Q: What does PBEsol on HSE06 geometries give for the O–H complex (O_N–H_i) in zinc-blende boron nitride (S = 1/2 center, net charge +1, symmetry ~C3v) (remark: this charge is never the stable one)?
A: The N↑ − N↓ summed over all B atoms is 0.36 electrons, the N↑ − N↓ summed over all H atoms is 0.26 electrons, the N↑ − N↓ summed over all N atoms is 0.17 electrons and the N↑ − N↓ summed over all O atoms is 0.21 electrons.